Simulation summary

compound  case  theory  remark  log10(R_W(110)/R_Al2O3) for uptake at 150 °C  log10(R_W(110)/R_Al2O3) for uptake at 250 °C  log10(R_W(110)/R_Al2O3) for uptake at 350 °C
clean tungsten (110) versus OH-terminated amorphous Al2O3 (7.2 OH/nm²)  initial uptake of tetrakis(dimethylamido)hafnium after the inhibitor acetic acid (100 Pa; a full layer wherever it stays), 10 Pa precursor partial pressure  transition-state theory on optB88-vdW//r2SCAN+rVV10 (no better than guessing on published processes)  r2SCAN+rVV10 missed its lab check on sticking probabilities; first steps on ideal surfaces, not a film's selectivity; one patch of a glass that a learned potential made; the slab has a lower form; this approach missed its lab check on selectivity; uptake on Al2O3 is rough; uptake on W(110) is rough  -13.5  -11.2  -9.6